Simulation summary

F⁻-induced Si–Ge bond scission in the SiGe model cluster SiH(SiH₃)₂-GeH₃ in water, 3 further explicit waters, etchant at 1 mol/L, associative path by ωB97M-V/C-PCM//B3LYP-D4 (remark: this method missed its lab check; ωB97M-V's barriers for Ge and SiGe are far above those from measured etch rates) => maximum Gibbs energy rise from the reactants or any minimum to a later transition state at 25 °C 87.0 kJ/mol, log10 of the pseudo-first-order Eyring rate constant per bond in s⁻¹ at 25 °C and 1 mol/L etchant -2.4
hydrolytic Si–N scission by the acid H₃O⁺(aq) in a Si(NH₂)₂F-NHSiH₃ cluster representing silicon nitride, 2 further explicit waters, etchant at 1 mol/L, associative path by ωB97M-V/C-PCM//B3LYP-D4 (remark: this method missed its lab check; probably overstates the barrier, as another protonated group would leave first; another path, with a much lower barrier, may be taken instead; ωB97M-V's Si-N barriers are far below those from measured etch rates) => maximum Gibbs energy rise from the reactants or any minimum to a later transition state at 25 °C 45.7 kJ/mol, log10 of the pseudo-first-order Eyring rate constant per bond in s⁻¹ at 25 °C and 1 mol/L etchant 4.8
neutral Si–N hydrolysis of Si(NH₂)₃-NHSi(OH)₃ (Si3N4 cluster model) in water, 3 further explicit waters, in pure water, an alternative to the lowest path found, associative path by PBE0-D3(BJ)/SMD//B3LYP-D4 (remark: this method missed its lab check; ωB97M-V's Si-N barriers are far below those from measured etch rates) => maximum Gibbs energy rise from the reactants or any minimum to a later transition state at 25 °C 53.3 kJ/mol
the aqueous cleavage of the Si-Ge bond of SiH(SiH3)2-GeH3 (a cluster model of SiGe) by HF, 3 further explicit waters, etchant at 1 mol/L, associative path by r²SCAN-D4/SMD//B3LYP-D4 (remark: this method missed its lab check; ωB97M-V's barriers for Ge and SiGe are far above those from measured etch rates) => maximum Gibbs energy rise from the reactants or any minimum to a later transition state at 25 °C 105.8 kJ/mol, log10 of the pseudo-first-order Eyring rate constant per bond in s⁻¹ at 25 °C and 1 mol/L etchant -5.7